{"compound": "Zr3Sc2Ge4", "space_group": "P21/c", "method": "PBEsol", "ΔE_f [eV/atom]": -0.91}